DFT results

Compound  Space group  experiment  Method  Result
HfGeTe4  Cmc21  -  r²SCAN+rVV10  mean phonon frequency (Hf) 116 cm-1; mean phonon frequency (Ge) 162 cm-1; mean phonon frequency (Te) 107 cm-1
niobium monoxide  Pm-3m  Debye temperature 657 K (ordered defect NaCl, calorimetric, extrapolated to 0 K)  r2SCAN  mean phonon frequency 323 cm-1; Debye temperature of the mean phonon frequency 620 K; widest phonon gap 97 cm-1; zero point energy 60.1 meV/atom; isochoric specific heat at 298 K 0.367 J/(g K)
Zn2Ge2As3P  C2  -  r2SCAN  mean phonon frequency (Zn) 153 cm-1; mean phonon frequency (Ge) 193 cm-1; mean phonon frequency (As) 183 cm-1; mean phonon frequency (P) 304 cm-1
Ni2P  P-62m  -  r2SCAN  mean phonon frequency (Ni) 174 cm-1; mean phonon frequency (P) 317 cm-1
CuInF6  R-3  -  r2SCAN  mean phonon frequency (Cu) 288 cm-1; mean phonon frequency (In) 175 cm-1; mean phonon frequency (F) 309 cm-1
AgHg2AlS4  I-42m  -  r2SCAN  mean phonon frequency (Ag) 66 cm-1; mean phonon frequency (Hg) 54 cm-1; mean phonon frequency (Al) 322 cm-1; mean phonon frequency (S) 248 cm-1
Al2Si2O5(OH)4  Cc  -  r²SCAN+rVV10  mean phonon frequency (Al) 423 cm-1; mean phonon frequency (H) 1653 cm-1; mean phonon frequency (Si) 607 cm-1; mean phonon frequency (O) 522 cm-1
HgZnSeS  R3m  -  r²SCAN+rVV10  mean phonon frequency (Hg) 59 cm-1; mean phonon frequency (Zn) 144 cm-1; mean phonon frequency (Se) 154 cm-1; mean phonon frequency (S) 255 cm-1